DFT results

the reaction Al(CH3)2* → Al(CH3)* + CH3* on Ni2Al3(10-11) by non-spin-polarized r2SCAN+rVV10//rev-vdW-DF2 in VASP (remark: the same calculation in rev-vdW-DF2 missed its lab check; these minima needn't be the lowest) -> forward activation energy from the local minimum immediately preceding the transition state 0.057 eV, transition-state energy relative to the local minimum just after it on the reaction path 0.070 eV
reaction CFCCHC(CF2)O* → CF2CCHCCF* + O* on θ-CuAl2(101) by non-spin-polarized r2SCAN+rVV10//rev-vdW-DF2 in VASP (remark: the same calculation in rev-vdW-DF2 missed its lab check; these minima needn't be the lowest) -> forward activation energy from the local minimum immediately preceding the transition state 0.759 eV, transition-state energy relative to the local minimum just after it on the reaction path 2.130 eV